{"compound": "Pt-Ag compound Pt3Ag", "space_group": "R-3m", "system": "(11-20)-oriented surface, film thickness 5.5 Å", "method": "r2SCAN+SOC", "work function [eV]": 5.10}
{"compound": "InAlTe3", "space_group": "R3m", "method": "r2SCAN+D3(BJ)", "lattice constant a [Å]": 4.123, "lattice constant c [Å]": 29.58, "density [g/cm³]": 6.001, "mean distance to the nearest neighbour [Å]": 2.821, "mean spacing of the layers [Å]": 9.859}
{"compound": "TaMo5", "space_group": "P-3m1", "system": "(11-20) surface, 8.9 Å film", "method": "r2SCAN+SOC", "remark": "doubtful: it includes the strain energy of another functional's geometry", "surface energy [J/m²]": 3.03}
{"compound": "dinickel boride (Ni2B)", "space_group": "Pnma", "system": "(001)-oriented surface, film thickness 9.3 Å", "method": "DFT-HSE06", "density of states within about 0.2 eV of the Fermi level [states/eV per atom]": 0.363}